Simulation summary

- VFeCoGa [P4$_2$22]: v2-sregTM magnetic moment 0.2 μB per atom
- PdRu6Sn4 [P3m1]: GGA-PBEsol magnetic moment 0.1 μB per atom
- Cr$_2$Ru [Fd-3m]: optB88-vdW N(E) within ~0.2 eV of E$_F$ 0.764 states/eV per atom
- NbPtGa [P-62m]: r²SCAN volume per atom 16 A^3/atom
- ordered W$_{0.25}$Mo$_{0.75}$Se$_2$ [P-6m2]: HSE06+D3 computed minimum direct band gap 1.815 eV, direction-averaged hole mass m$_h$ (harmonic mean) 0.942 m₀
- CoRhAg$_{14}$ [Cmmm]: LDA (remark: doubtful: it includes the strain energy of another functional's geometry) heat of formation 0.2 eV atom⁻¹
- MgLi$_2$SiS$_4$ [I-42m]: GGA-PBEsol median optical excitation energy 7.008 eV
- ZrIr$_2$SiGe [I4mm]: PET-OMat-S (machine-learned potential) heat of formation -0.7 eV atom⁻¹
- KSrBi [P4/nmm]: HSE heat of formation -0.8 eV atom⁻¹
- CoGaAl$_2$ [Cmcm], -1% biaxial strain in the (010) plane: HSE computed energy gap 0.0 eV
- RhCo$_3$N [Pm-3m]: SCAN+rVV10 magnetic moment 1.3 μB per atom
- Ba$_2$Ni$_3$O$_8$ [C2/m]: r²SCAN (remark: doubtful) direction-averaged hole mass m$_h$ (harmonic mean) 3.776 m₀
- Fe3As2O8 [P-1], -2% biaxial strain in the (001) plane: r²SCAN magnetic moment 0.9 μB per atom
- CaRuSi$_3$ [Cmmm]: r²SCAN volume per atom 18 A^3/atom
- Co$_4$AgAl$_5$ [P4/mmm]: GGA-PBEsol volume per atom 12 A^3/atom
- LiTaO$_2$ [P6$_3$/mmc]: SevenNet-0+D3(BJ) (machine-learned potential) C$_{44}$ 36.89 GPa, Poisson's ratio from the Hill-averaged bulk and shear moduli 0.364, aggregate compressional wave velocity V$_P$ 5.117 km s⁻¹, polycrystalline transverse sound velocity 2.368 km s⁻¹, θ$_D$ from elastic constants 375.6 K
- LuGaO$_3$ [Pm-3m]: GGA-PBEsol incompressibility 204 GPa
- Mn$_3$Ag$_4$In [I4/mmm]: MACE-MPA-0 (machine-learned potential) (remark: not the ground state) Hill shear modulus 17.49 GPa, Hill Young's modulus E$_H$ 48.74 GPa, C$_{11}$ 110.2 GPa, C$_{12}$ 45.41 GPa, C$_{13}$ 81.59 GPa, C$_{33}$ 87.70 GPa
- YbPdAs [P-62m], at 4 GPa: HSE (remark: 4f levels left out) computed energy gap 0.0 eV
- β-Nb$_2$C: r²SCAN volume per atom 14 A^3/atom
- MgPb$_2$ZnSe$_4$ [I-4]: PET-OMat-S (machine-learned potential) heat of formation -0.7 eV atom⁻¹
- C$_2$H$_4$N$_2$Se$_2$ [P2$_1$/c]: rVV10 volume per atom 14 A^3/atom
- Ta$_{12}$SnRh$_3$ [Fm-3]: PET-OMat-S (machine-learned potential) minimum optical phonon frequency ω$_{min}$ at the Γ point (imaginary modes negative) 77.93 cm-1
- LaPS [Pnma], +3% uniaxial strain along [100]: r2SCANh computed minimum direct band gap 1.267 eV